Calculated properties

[r²SCAN] C15H19ClO3 in No. 2: r²SCAN bandgap excluding SOC = 3.30 eV
[r²SCAN] Y2Ag3Au in No. 99: stiffness coefficient c11 = 110 GPa, stiffness coefficient c12 = 74.7 GPa, stiffness coefficient c13 = 67.2 GPa, stiffness coefficient c33 = 155 GPa, stiffness coefficient c44 = 30.1 GPa, stiffness coefficient c66 = 67.1 GPa
[HSE] Sr2Te2S5 in No. 2: computed direct band gap = 1.40 eV, computed fundamental gap including spin–orbit effects = 1.11 eV, computed SOC-corrected minimum direct gap = 1.40 eV
[r²SCAN] ZrRh2Si2 in P21/m: compression modulus = 200 GPa
[r2SCAN+rVV10] CaGaAlSe4 in No. 125: energy above hull (E_hull) = 13 meV per atom, cohesive energy (E_coh) = 4.10 eV/atom, crystallographic density Dx = 4.34 g/cc
[r²SCAN] Zr3CuAu2Al3 in No. 189: N(EF) including spin-orbit coupling = 0.37 per eV per atom
[r²SCAN] La3RhPdPtSn3 in No. 174: mean Bader basin volume V_Bader of La = 21.7 Å3, mean Bader basin volume V_Bader of Rh = 21.6 Å3, mean Bader basin volume V_Bader of Pd = 24.9 Å3, mean Bader basin volume V_Bader of Pt = 27.5 Å3, mean Bader basin volume V_Bader of Sn = 24.6 Å3
[r²SCAN] La5CrPb3 in No. 189: shear modulus = 14.8 GPa, E = 40.2 GPa, Poisson's ratio ν = 0.36, crystallographic density Dx = 7.76 g/cc, bulk modulus B = 46.7 GPa, universal elastic anisotropy (AU) = 1.2
[r2SCAN+rVV10] Rb3LiCu2Cl8 in No. 12: minimum copper–chlorine bond distance d_min = 2.16 Å, minimum lithium–chlorine bond distance d_min = 2.54 Å, minimum rubidium–chlorine bond distance d_min = 3.13 Å
[r²SCAN] Ba5SrAg6 in Cmmm (remark: metallic, and in good metals electrons carry most of the heat): ratio of bulk modulus to shear modulus = 2.12, longitudinal acoustic velocity = 2.69 km/s, vt = 1.45 km/s, mean sound velocity vm = 1.62 km/s, θD = 150 K, κL,min = 0.30 W m⁻¹ K⁻¹
[r²SCAN] Mg4GeSi in No. 123: CBM effective mass = 0.27 m0
[HSE] double perovskite Sr2YMoO6: largest magnitude of the magnetisation integrated over one Mo-centred atomic sphere = 0.52 Bohr magnetons